Computed values

| formula | space group | case | method | result |
|---|---|---|---|---|
| ZrHfCN | Cm, No. 8 | - | GGA-PBE | average DOS within approximately ±0.2 eV of the Fermi level 0.241 states/eV per atom |
| Zr2V3W4Mo | Cmm2, No. 35 | +3% uniaxial strain along [010] | rev-vdW-DF2 | average DOS within approximately ±0.2 eV of the Fermi level 0.930 states/eV per atom; strain energy 9.325 meV atom⁻¹; uniaxial stress (tension positive) 6.405 GPa |